First-principles data

## Lu<sub>2</sub>AlGaO<sub>6</sub> in Cm
MACE-MPA-0 (machine-learned potential) results
remark: doubtful: the cell and its end members may not have kept one structure
energy of mixing ΔE<sub>mix</sub> (reference states: AlGa<sub>3</sub>O<sub>6</sub> and Lu<sub>3</sub>AlO<sub>6</sub>, both in space group Cm): 8.744 meV/atom